## bromine-terminated silicon (100) in the 2×1 reconstruction (one Br at each end of every dimer), one impact of a neutral 25 eV Cl atom, impinging along the normal, aimed 0.1 Å from the highest Si, with the line 0.77 Å from an Br atom 2.1 Å over the top and 0.10 Å from an Si atom in the top level, surface at 0 K
r2SCAN+rVV10 on r2SCAN geometries results
remark: not checked against measurements; one trajectory, not a mean
E(relaxed slab) + E(departed species at rest) − E(initial slab) − E(free projectile): 3.69 eV